r²SCAN+rVV10 gives ThLi₆K₂Te₆ (space group R3̄, #148) a shear modulus of 18 GPa and a tensile modulus of 44 GPa.

r²SCAN+rVV10 gives the (211) surface of InCl (space group P4/nmm) a surface formation energy of 0.25 J/m2.

rev-vdW-DF2 predicts that Pt2Br3F5 (space group P2/c) has a net magnetization of 0.00 μB/atom.

DFT (r2SCAN) gives Sn₆TiO₈ (space group F4̄3m, #216) an ε_elec from r2SCAN of 5.08.